Computed values

DFT-PBEsol run on MgSnZn2O4 (P-42m), +1.6% uniaxial strain along [001], other dimensions held (remark: doubtful) finished: hole effective mass (harmonic mean over directions) = 1.562 mₑ
DFT-PBE run on Ga3PO7 (R3m) (remark: doubtful) finished: hole effective mass (harmonic mean over directions) = 3.485 mₑ
LAK run on orthorhombic ordered Ga₀.₂Al₀.₈P (Imm2, orthorhombic), uniaxial strain ∥ [010]: +0.5% finished: hole effective mass (harmonic mean over directions) = 0.363 mₑ
DFT-PBE run on monoclinic Ge₂SiN₄ (P2₁/m, monoclinic), uniaxial strain ∥ [001]: +2% (remark: doubtful) finished: hole effective mass (harmonic mean over directions) = 1.593 mₑ
DFT-PBE run on monoclinic Al₃InSc₂N₆ (C2/m, monoclinic) finished: hole effective mass (harmonic mean over directions) = 0.456 mₑ
DFT-PBE run on rhombohedral NbLi₂AsO₆ (R-3, rhombohedral), lattice fixed to that of Li₂NbSbO₆ finished: hole effective mass (harmonic mean over directions) = 2.633 mₑ
DFT-r2SCAN run on rhombohedral SnGeSeTe (R3m, rhombohedral) (remark: doubtful) finished: hole effective mass (harmonic mean over directions) = 0.228 mₑ
DFT-PBE run on monoclinic PdSeO₄ (C2/c, monoclinic), [100]–[010] shear strain: +1.2% finished: hole effective mass (harmonic mean over directions) = 3.526 mₑ, E_strain = 0.188 meV atom⁻¹, shearing stress = 0.270 GPa
DFT-PBEsol run on monoclinic Ti₃SiO₈ (C2/m, monoclinic), lattice fixed to that of Sn₃SiO₈ finished: hole effective mass (harmonic mean over directions) = 2.154 mₑ
DFT-PBE run on cubic perovskite PbSnO3 (Pm-3m), at 3 GPa (remark: doubtful) finished: hole effective mass (harmonic mean over directions) = 1.462 mₑ
DFT (LDA) run on rhombohedral Cu₃ScSe₃ (R-3, rhombohedral) finished: hole effective mass (harmonic mean over directions) = 0.261 mₑ
WC run on tetragonal Ti₂LaNaO₆ (P4/mmm, tetragonal) (remark: doubtful) finished: hole effective mass (harmonic mean over directions) = 1.232 mₑ
DFT-PBEsol run on trigonal InSc₂Y₃N₆ (P3m1, trigonal) finished: hole effective mass (harmonic mean over directions) = 0.560 mₑ
PW91 run on PbCaSn2O6 (P4/mmm) (remark: doubtful) finished: hole effective mass (harmonic mean over directions) = 1.748 mₑ
revPBE run on rhombohedral AlGa₂ScO₆ (R3, rhombohedral), [11-20]–[1-100] shear strain: +2.4% finished: hole effective mass (harmonic mean over directions) = 2.027 mₑ
WC run on ZrPtS2Se2, sheet, +4.5% uniaxial strain along a shortest lattice vector finished: hole effective mass (harmonic mean over directions) = 0.604 mₑ
optB88-vdW run on monoclinic Ti₃Bi₄O₁₂ (C2/m, monoclinic), under 12 GPa finished: hole effective mass (harmonic mean over directions) = 1.587 mₑ
DFT-PBE run on pyrochlore Sn₂Bi₂O₇, uniaxial strain ∥ [001]: -2% finished: hole effective mass (harmonic mean over directions) = 2.958 mₑ, E_strain = 3.654 meV atom⁻¹, tension-positive uniaxial stress = -3.922 GPa
revTPSS run on monoclinic B₃SbP₂ (Cc, monoclinic) finished: hole effective mass (harmonic mean over directions) = 0.289 mₑ
DFT-PBEsol run on rhombohedral AlScBi₂O₆ (R3, rhombohedral) (remark: doubtful) finished: hole effective mass (harmonic mean over directions) = 1.880 mₑ
rSCAN run on trigonal Al₃P₂As (P3m1, trigonal), lattice fixed to that of Ga₃P₂As finished: hole effective mass (harmonic mean over directions) = 0.331 mₑ
DFT-PBEsol run on Sn₃Se₄S₂, 2D form, -2% in-plane uniaxial strain perpendicular to the shortest lattice vector finished: hole effective mass (harmonic mean over directions) = 0.367 mₑ, E_strain = 3.642 meV atom⁻¹, 2D uniaxial stress σ (positive in tension) = -1.385 N/m
DFT-PBE run on YSc2Ga2N5 (R3m), on the lattice of YSc2In2N5 finished: hole effective mass (harmonic mean over directions) = 0.635 mₑ
DFT-PBE run on SnSiC2 (P63mc) finished: hole effective mass (harmonic mean over directions) = 0.476 mₑ, shear modulus (VRH average) = 114.3 GPa, isotropic Young's modulus in the Voigt–Reuss–Hill (VRH) scheme = 276.6 GPa, elastic stiffness coefficient c11 = 322.0 GPa, elastic stiffness coefficient c12 = 86.07 GPa
GFN1-xTB (tight binding) run on h-BN (P6₃/mmc, hexagonal), under 0.5 GPa (remark: doubtful) finished: hole effective mass (harmonic mean over directions) = 1.225 mₑ
DFT (LDA) run on monoclinic InSc₃YN₅ (Cm, monoclinic), uniaxial strain ∥ [010]: +1.2% finished: hole effective mass (harmonic mean over directions) = 0.582 mₑ, E_strain = 1.774 meV atom⁻¹, tension-positive uniaxial stress = 4.185 GPa
DFT-PBE run on LuInGa2O6 (R3) finished: hole effective mass (harmonic mean over directions) = 1.971 mₑ
PBE+D3 run on orthorhombic ordered AlAs₀.₇₅Sb₀.₂₅ (Amm2, orthorhombic) finished: hole effective mass (harmonic mean over directions) = 0.220 mₑ, shear modulus (VRH average) = 37.81 GPa, isotropic Young's modulus in the Voigt–Reuss–Hill (VRH) scheme = 94.73 GPa, Voigt-Reuss-Hill Poisson ratio ν_VRH = 0.253, Vickers hardness (empirical model) = 5.709 GPa
PBEsol+U run on tetragonal SnTiPb₂O₆ (P4/mmm, tetragonal) finished: hole effective mass (harmonic mean over directions) = 0.492 mₑ
PBEsol+D3 run on MgO, [111] axis strained by +3%, remaining dimensions unchanged finished: hole effective mass (harmonic mean over directions) = 0.841 mₑ
DFT-PBE run on trigonal HgCd₅S₅Se (P3m1, trigonal), under 0.5 GPa finished: hole effective mass (harmonic mean over directions) = 0.243 mₑ
DFT-PBE run on cubic Ga₄ZnMgO₈ (F-43m, cubic), +1.2% isotropic strain within the (110) plane finished: hole effective mass (harmonic mean over directions) = 2.198 mₑ, E_strain = 2.840 meV atom⁻¹, average in-plane stress (tensile positive) = 3.705 GPa